Within r2SCAN on an unrelaxed geometry taken from a crystal, gaseous V(C8H7F3NO2)3 (C8H7F3NO2 has SMILES Cc1nc(C=C([O-])C(F)(F)F)oc1C) (from the crystal with space group P21/c, 4 formula units per primitive cell) is found to have an E[S = 0] − E[S = 1] of 142 kJ/mol.